{"formula": "bare Cu(111)", "case": "band of the symmetric Cu-C stretch of C bonded to three Cu and O (mixed with the motion of the slab's own bonds; skeletal bend at Cu bonded to C and 9 Cu; one mode per cell) at the reacting site after the step Mo(CO)6 → Mo(CO)5* + CO*, 0.9 nm² cell", "xc": "PBEsol", "remark": "not checked against measurements; the product may have lower forms", "absolute IR intensity A per cell (E-field perpendicular to the surface) [km/mol]": 0.1}
{"formula": "amorphous GaZnO_x (Ga/Zn = 1/2)", "case": "Zn atom (bonded to 4 O; 3.72 Å from the defect) (the higher in coupling of 2 such) at interstitial H (charge -1; as a hydroxyl; nearest metals Ga at 2.3 Å, Ga at 2.5 Å, Ga at 2.5 Å, Zn at 3.0 Å and Zn at 3.5 Å)", "xc": "LAK on r²SCAN geometries", "remark": "such values missed their lab check; a learned potential made the glass; metals trap two of the electrons, and in HSE06 such forms are almost never as stable as charge +1", "⁶⁷Zn quadrupolar coupling constant C_Q [MHz]": 31.1}